Computed values

An ordered monolayer of the carboxylic acid C19H38O2 (R-COOH → RCOO* + ½ H2, R = octadecyl) on clean niobium (110) surface (packing density 4.34 molecules/nm², 1 per supercell) was studied in rev-vdW-DF2 (remark: this kind of calculation missed its lab check; such changes were mostly too negative; a carboxylate has bent over, and binds through its carbon too), where its WF shift vs. uncoated substrate equals -1.24 eV.
An O atom (bonded to 4 Zn; 3.54 Å from the defect) at an O vacancy (charge +2; the missing O was bonded to 1 Ga and 2 Zn; nearest metals Zn at 2.2 Å, Zn at 2.3 Å, Ga at 2.7 Å, Ga at 3.1 Å and Zn at 3.3 Å) in amorphous Ga-Zn oxide (Ga:Zn = 1:5) was studied in DFT-r2SCAN (remark: not checked against measurements; a learned potential made the glass; includes a lasting rearrangement of the glass; without the cell's charged background, about 0.2 eV higher per unit of positive charge; with the core hole its sign may differ), where its initial-state chemical shift of the O 1s binding energy from its mean in the defect-free film equals -0.39 eV and its defect-induced initial-state shift in the O 1s binding energy of the same atom equals 0.17 eV.
Within DFT-r2SCAN, tantalum-doped cubic-phase SrTiO₃ (Pm-3m) (Ta on 3.7% of Ti sites, 6.2×10²⁰ Ta atoms per cm³) (periodically repeated neutral dopants, lattice constants fixed at the undoped r2SCAN values) (remark: the same calculation in HSE06 missed its lab check; forms that distort the whole host were lower) is found to have a [m_opt(SOC) − m_opt(no SOC)]/m_opt(no SOC) for the rigid-band pristine host with the same number of electrons of 2 %.
Within DFT-r2SCAN, Kᵢ–C_O in α-quartz silica [P3₂21, #154] (N↑ − N↓ equivalent to 1 μB at q = +2 and 2 μB at q = +1, higher-lying local minimum at q = +1) (remark: it has rearranged away from the named sites; a lower electronic state was found; one vibration describes it poorly; such barriers missed their lab check, and real ones can be far lower) is found to have a classical thermal barrier for hole capture from the 1D configuration-coordinate model, starting charge state +1 of 0.44 eV.
Within ωB97M(2) with measured sublimation enthalpies, the reaction Rh(C2H4)2Cp(g) + 5 NH3(g) → Rh(s) + 2 C2H4(g) + 5 HCN(g) + 15/2 H2(g) (remark: the same calculation in ωB97M-V missed its lab check) is found to have a ΔH_rxn(298 K) of 8.50 eV.
Within r²SCAN+rVV10, an M-phase (P21/c) Hf₀.₅Zr₀.₅O₂ (001) film with 6 layers of metal ions and vacuum on both sides (2×1 cell with Hf and Zr in alternating planes, unpassivated surfaces, 2 In replacing Hf and 1 O vacancy per 53-Å² cell, dopants in cation layer 2 counted from the side with the lower vacuum level before doping) (remark: not checked against measurements; includes a lasting rearrangement of the host) is found to have a mean In ECoN of 5.35, an average length of the bonds formed by indium of 2.149 angstrom, a mean In Bader charge of 1.94 e, a shortest interatomic distance d(In–In) of 3.47 angstrom, a minimum distance between In and the oxygen vacancy of 1.82 angstrom and a mean bond-vector change far from the dopant atoms of 0.07 angstrom.
Within DFT-r2SCAN, V_Ga–Si_Ga in zinc blende gallium phosphide [F-43m, #216] (charge 0, Cs symmetry, local vibrational mode: the highest of 4, mainly a stretch of P-Si) (remark: the ground state's spin is unsure; a nearby empty level may soften the modes too much) is found to have a change in harmonic wavenumber when the defect's silicon-28 atom is replaced by silicon-30 of -8.9 cm^-1.
Hf_Al–Hf_Al in α-aluminum oxide (charge +1, spin 1/2, about D3 symmetry, nucleus: O with 2 Al at 1.87 Å and 2 Hf at 2.15 Å, 2.15 Å from the atom with the most spin, mean of 3 alike) was studied in r²SCAN on HSE06 geometries (remark: in a test radical the isotropic part was over 25% off the all-electron value), where its isotropic ¹⁷O HFCC equals -15.2 MHz and its anisotropic ¹⁷O hyperfine coupling constant b (A∥ = a + 2b) equals -5.70 MHz.
Within rev-vdW-DF2, SiFI₂(ads) → SiFI(ads) + I(ads) on clean Si-terminated ZrSi₂(021), axes c < a < b is found to have a Si–I distance in the transition state, breaking bond of 3.04 angstrom, a transition-state imaginary-mode wavenumber with immobile slab atoms, sign dropped of 34 cm^-1, a net charge on the adsorbate at the saddle point (Bader partitioning) of -0.53 e and a ΔZPE‡ (forward) of -0.02 eV.
Hᵢ–N_O in hexagonal germania (charge +1, spin 1/2, about C1 symmetry, nucleus: O with 2 Ge at 1.73 to 1.75 Å, 2.73 Å from the atom with the most spin) was studied in DFT-HSE06, where its oxygen-17 hyperfine interaction tensor eigenvalue closest to zero equals -2.55 MHz, its ¹⁷O A-tensor eigenvalue of intermediate magnitude equals -3.12 MHz, its ¹⁷O A-tensor eigenvalue of largest magnitude equals -18.5 MHz and its core contribution to the ¹⁷O Fermi contact term equals 3.90 MHz.
Within r²SCAN+rVV10 with HSE06 band edges + a hydrogenic model with r²SCAN's band mass, Sr on Bi's site in rhombohedral Bi2Te3 [R-3m] (in the growth that favours it most, with chemical potentials relative to the elements of -4.04 eV for Sr and -0.67 eV for Bi) (remark: not checked against measurements) is found to have an E_f(q = 0, E_F = E_VBM) of 0.93 eV.
A freestanding nanowire (growth direction [110], diameter 1.09 nm) of Ru₂Al₃ [I4/mmm, #139] (30 atoms per unit cell, composition Al₁₈Ru₁₂) was studied in PBEsol on rescaled r²SCAN geometries (remark: not checked against measurements), where its excess energy with respect to bulk at 0 K equals 0.814 eV/atom and its (E − E_bulk)/A at 0 K (A the nominal surface area) equals 2.64 J/m^2.
Within RPBE//rev-vdW-DF2, H₂O₂* dissociation to 2 OH* on the Ir(111) surface covered with 2.9 CH₂CHCH₂ per nm² (simulation cell of 1.03 nm² in the surface plane) (remark: any barrier to entering the layer is left out) is found to have a transition-state energy relative to the gas-phase reactant of 0.46 eV.
Within DFT-r2SCAN, an O atom (bonded to 3 In and 1 Ga; 2.84 Å from the defect) at an O vacancy with one H 3.6 Å away (charge -1; as H on metal; the missing O was bonded to 3 In; the metals nearest to the vacant site are Ga at 1.7 Å, In at 1.7 Å, In at 2.3 Å, In at 3.1 Å and In at 3.1 Å) in a-In–Ga–Zn–O with cation ratio In:Ga:Zn = 3:1:1 (remark: such values missed their lab check; a learned potential made the glass; it may ionize in a larger cell; metals trap two of the electrons, and in HSE06 such forms are almost never as stable as charge +1) is found to have a ¹⁷O quadrupolar coupling constant C_Q of -3.07 MHz and a η_Q of 0.86.
Within r²SCAN with HSE06 band edges, a Nb_Al center in ordered In₀.₁₂₅Al₀.₈₇₅N [Cm, #8] (at the 4b lattice site of an ordered alloy, with 4 nitrogen neighbours averaging 1.90 Å from the site, atoms exchanged with the pure elemental phases) (remark: not checked against measurements) is found to have a formation energy with the Fermi level at midgap of 2.03 eV and an equilibrium charge state for a mid-gap Fermi level of 2 e.
Within r²SCAN+rVV10//rev-vdW-DF2, Ti(CH3)Cl3 adsorbed on Si-terminated C54-TiSi2(111) precovered with 8.8 CH3 per nm² (1.36 nm² cell) (remark: the same calculation in rev-vdW-DF2 missed its lab check on clean surfaces; the surface itself rearranges; an adsorbed state may be short-lived; it may split as it lands; may include a further rebuilding of the surface) is found to have an energy of adsorption (negative = exothermic) of -0.45 eV.
An O atom (bonded to 2 In, 1 Ga and 1 Zn; 3.12 Å from the defect) at interstitial H (charge +1; as a hydroxyl; nearest metals In at 2.5 Å, In at 2.5 Å, In at 2.6 Å, In at 3.1 Å and Ga at 3.3 Å) in a-In–Ga–Zn–O with cation ratio In:Ga:Zn = 3:2:1 was studied in HSE06 on r²SCAN geometries (remark: such values missed their lab check; a learned potential made the glass), where its ¹⁷O quadrupolar coupling constant C_Q equals 2.16 MHz.
The band of the skeletal bend at CH bonded to two C and three Mo (the highest in wavenumber of 5 such; one mode per cell) at the reacting site after the step Pt(MeCp)Me3 → Pt(MeCp)Me2* + Me* on bare Mo(110) (1.1 nm² cell) was studied in r²SCAN+rVV10 (remark: not checked against measurements; other bonds also changed, which the equation doesn't show; the product may have lower forms), where its infrared band strength per cell for out-of-plane polarisation equals 0.9 km/mol.
Within a mean-field microkinetic model on optB88-vdW//rev-vdW-DF2 (worse than guessing on published processes), thermal ALD of tungsten on W(110) with WBr₅ as the precursor, followed by O₂ and then NH₃ (doses: 10 Pa for 2 s then 100 Pa for 10 s then 100 Pa for 10 s, with 5 s purges) (remark: this model missed its lab check; saturation is unsure, as dense layers rebuild the surface; no growth of W, with solid W17O47 favoured; that may be false, as this functional puts deposition too far uphill) is found to have a net growth per cycle (GPC) of W at 100 °C of 0.00 atoms/nm², a net growth per cycle (GPC) of W at 300 °C of 0.00 atoms/nm² and a net growth per cycle (GPC) of W at 400 °C of 0.00 atoms/nm².
One impact of a neutral 5 eV H atom on bare Si0.5Ge0.5(100), with buckled dimers (p(2×2)) (incident along the normal, aimed at a point 0.1 Å from the highest Si atom, on a line that passes 0.10 Å from Si 0.9 Å below the top and 1.97 Å from Ge 3.1 Å below the top, slab at 0 K, depths below the host's highest atom, negative above it) was studied in r²SCAN molecular dynamics (remark: one trajectory, not a mean), where its E_kin of the slab at 0.3 fs equals 0.00 eV, its E_kin of the slab at 2.3 fs equals 0.00 eV, its E_kin of the slab at 4.2 fs equals 0.01 eV, its E_kin of the slab at 6 fs equals 0.00 eV, its E_kin of the slab at 6.9 fs equals 0.08 eV and its E_kin of the slab at 9.1 fs equals 0.59 eV.
A free-standing 1.2 nm thick (10-10) film of TaSi2 [P6222] (17 atomic layers, both faces Si-terminated and cut 0.66 Å above the next Si layer) was studied in RPBE on rescaled r²SCAN geometries (remark: this method missed its lab check on elements' work functions), where its electron work function equals 4.39 eV.
An Agᵢ center in Dy₂O₃ (dysprosia) [Ia-3, #206] was studied in DFT-HSE06 (remark: a lower state may be missing; the guest may have taken a host atom's site; the carriers may be the host's own; a charge may not be stable; a further charge may be stable; this method missed its lab check), where its lowest value of q among the stable charge states equals -1 e.
Within DFT-PBEsol, the band of the S-H stretch of hydrogen-bonded SH2 bonded to Zn (the lower in wavenumber of 2 such; one mode per cell) at the reacting site after the step S-H* + SiMe3(NMe2) → S-SiMe3* + HNMe2 on cubic (zinc-blende) ZnS(110) with H₂S adsorbed two-thirds molecularly and one-third dissociatively as SH and H, at one molecule per surface Zn site (lateral cell size 1.2 nm²) (remark: not checked against measurements; the product may have lower forms; rough, from few k-points) is found to have an absolute IR intensity A per cell (E ∥ surface, both directions summed) of 2900 km/mol.
Within DFT-r2SCAN, Br solute atom at the [001] symmetric tilt Σ5 (310) grain boundary in face-centred cubic Cu (solute on the Cu site 1.1 Å away from the interface plane, boundary area of 0.81 nm² per solute atom) (remark: this method missed its lab check) is found to have a ΔE_seg (bulk Cu substitutional reference, negative = exothermic segregation) of -1.24 eV.